DFT results

TASK run on an O vacancy near the interface of amorphous ZrO2 on amorphous Al2O3, 5.4 Å into the amorphous ZrO2 from interface 1, at a site bonded to 3 Zr (remark: one site in one model; shallow levels aren't counted; a lower structure may be missing) finished: stable charge state at the a-ZrO2 VBM = 2 e, charge state of lowest formation energy at the conduction band minimum of amorphous ZrO2 = 0.00 e
HSE06 run on interstitial H near the a-ZrO2/a-SiO2 interface, 0.8 Å into the amorphous SiO2 from interface 1, bonded to 1 O at charge +1, bonded to 1 Zr at charge -1 (remark: one site in one model; shallow levels aren't counted; includes a wider rearrangement of the stack; its depth differs with its charge) finished: stable charge state at the a-ZrO2 VBM = 1 e, charge state of lowest formation energy at the conduction band minimum of amorphous ZrO2 = -1 e